DFT results

Within r2SCAN+rVV10 on r2SCAN geometries, (111) cleavage through a layer of substitutional Al on Cu sites in cubic Cu (Fm-3m, No. 225) (Γ_Al = 4.52 nm⁻² (1 per 4 primitive 2D cells), cell charge q = 0, cleaved between atomic planes spaced by 2.06 Å) (remark: not checked against measurements) is found to have a change in the work of rigid separation from the pure host value, per aluminum atom of -0.26 eV, a peak cohesive stress in unrelaxed cleavage, approximated by the stress at r2SCAN's peak-stress opening of 23.3 GPa and a peak traction change Δσ_max/σ_max,0 relative to the pure crystal (estimated at the r²SCAN peak opening) of -3.0 %.
Within r2SCAN+rVV10 on rescaled PBEsol geometries, (0001) cleavage through a layer of substitutional Al on Co sites in hexagonal Co (P6_3/mmc, No. 194) (Γ_Al = 4.78 nm⁻² (1 per 4 primitive 2D cells), cell charge q = 0, cleaved between atomic planes spaced by 1.98 Å) (remark: not checked against measurements) is found to have a change in the work of rigid separation from the pure host value, per aluminum atom of -0.57 eV, a peak tensile stress in unrelaxed cleavage, approximated by the stress at PBEsol's peak-stress opening of 34.3 GPa and a relative change in peak traction with respect to the pure crystal, estimated at the PBEsol peak opening of -7.0 %.
Within PBEsol on rescaled r2SCAN geometries, cleavage through a sheet of Al on Ru sites in the (0001) plane of Ru (P63/mmc) (3.95 Al per nm² or 1 per 4 primitive cells of the plane, neutral cell, cut between atomic planes 2.13 Å apart) (remark: not checked against measurements; may be of another magnetic state) is found to have a change in the work of rigid separation from the pure host value, per aluminum atom of -0.99 eV, a peak cohesive stress in unrelaxed cleavage, approximated by the stress at r2SCAN's peak-stress opening of 38.3 GPa and a peak traction change Δσ_max/σ_max,0 relative to the pure crystal (estimated at the r²SCAN peak opening) of -9.1 %.